DFT results

| Compound | System | Theory | Principal ¹⁷O hyperfine value (smallest in size) [MHz] | Principal ¹⁷O hyperfine value (middle in size) [MHz] | Principal ¹⁷O hyperfine value (largest in size) [MHz] | Core-polarization part of the isotropic ¹⁷O hyperfine coupling [MHz] |
|---|---|---|---|---|---|---|
| α-quartz SiO$_2$ | $\mathrm{Al_{Si}}$–$\mathrm{Al_{Si}}$, charge -1, spin 1/2, about C1 symmetry, nucleus: O with 1 Si at 1.58 Å and 1 Al at 1.71 Å, 2.67 Å from the atom with the most spin | hybrid DFT (HSE06) | -3.72 | -3.92 | -26.7 | 6.03 |